Simulation summary

Compound  Space group  Case  Theory  Result
TaS2  P-3m1  on the lattice of HfS2  DFT-LDA  density of states within about 0.2 eV of the Fermi level 0.767 states/eV per atom; mean Fermi velocity 3.852 10⁵ m/s; shear modulus (Hill average) 30.26 GPa; Young's modulus (Hill average) 66.52 GPa; elastic constant C11 117.4 GPa; elastic constant C12 12.91 GPa
PdZrSe4  #10  -1.2% axial strain in the [001] direction  DFT-LDA  density of states within about 0.2 eV of the Fermi level 0.327 states/eV per atom; energy relative to the unstrained cell 0.640 meV/atom; uniaxial stress, positive in tension -0.679 GPa